Relaxed structures from a DFT study of the gas-phase oxidative addition Rh(EtCp)(CO) + HI → RhH(EtCp)I(CO)

They can include metastable forms and fragments. Learned potentials proposed many of the starting structures.

A free molecule (8 C, 10 H, 1 I, 1 O and 1 Rh atoms, singlet), relaxed in ωB97X-D3(BJ):
21
pbc="F F F"
Rh -1.058 -0.85 -0.673
C 2.548 0.701 -0.169
H 2.283 0.172 -1.098
H 3.619 0.54 0.021
H 2.398 1.781 -0.326
C 1.713 0.178 0.996
H 1.929 -0.889 1.161
H 1.985 0.702 1.93
C 0.231 0.329 0.806
C -0.78 -0.474 1.474
H -0.574 -1.273 2.185
C -2.063 0.012 1.099
H -3.022 -0.37 1.444
C -1.866 1.029 0.117
H -2.651 1.602 -0.375
C -0.442 1.25 -0.02
H 0.024 1.985 -0.674
C -1.338 -0.815 -2.522
O -1.512 -0.81 -3.646
H -2.072 -2.007 -0.742
I 0.646 -2.791 -0.987

The reactants' complex (8 C, 10 H, 1 I, 1 O and 1 Rh atoms, singlet), relaxed in ωB97X-D3(BJ):
21
pbc="F F F"
Rh 0.499 0.457 -1.178
C -2.393 -0.742 0.973
H -2.571 -0.419 -0.064
H -2.225 -1.831 0.961
H -3.309 -0.555 1.554
C -1.205 -0.002 1.583
H -1.055 -0.34 2.624
H -1.422 1.077 1.641
C 0.097 -0.188 0.848
C 0.535 -1.377 0.162
H -0.056 -2.272 -0.021
C 1.849 -1.13 -0.295
H 2.455 -1.808 -0.896
C 2.294 0.146 0.224
H 3.279 0.585 0.067
C 1.236 0.712 0.951
H 1.239 1.665 1.478
C -1.032 1.376 -1.616
O -1.993 1.95 -1.887
I 1.444 0.67 -3.564
H 2.333 2.025 -3.546
